First-principles data

With HSE06 hybrid DFT, we obtain for the (100) CoIr3 surface (space group Imm2) (8.1 Å thick) a net magnetization of 0.88 Bohr magnetons per atom. With HSE06 hybrid DFT, we obtain for the (110) AuMg3Zn2 surface (space group P4/mmm) (7.0 Å thick) (remark: doubtful) an average DOS within approximately ±0.2 eV of the Fermi level of 0.314 states/eV per atom. With OFR2, we obtain for the (100) PtRh2Ru surface (space group I4/mmm) (9.5 Å thick) a calculated band gap of 0.00 eV. With GGA-PBEsol, we obtain for the (100) MgNiRh2 surface (space group I-4m2) (3.7 Å thick) a γ_surf of 1.79 J/m². Calculations on an Ag-on-Cu substitution in CuPdV2 (space group P4/mmm) (sublattice concentration 1/8) with HSE06 hybrid DFT yield an energy of substitution of 0.90 eV. Calculations on a neutral Al antisite on the P site in lacroixite (AlFNaO4P) (48-atom supercell, referenced to the pure elements) with GGA-PBEsol yield an E_f of 4.66 eV. Calculations on the (100) Mg2Rh2Si surface (space group P4/mbm) (6.1 Å thick) with DFT-LDA yield an average DOS within approximately ±0.2 eV of the Fermi level of 0.649 states/eV per atom. With r2SCAN meta-GGA, we obtain for the (001) MgN3Zr2 surface (space group Pnma) (9.5 Å thick) a mean nearest-neighbour distance of 2.127 Å, a film thickness measured between the outermost atomic centers of 7.878 Å and a shortest interatomic contact of 2.083 Å.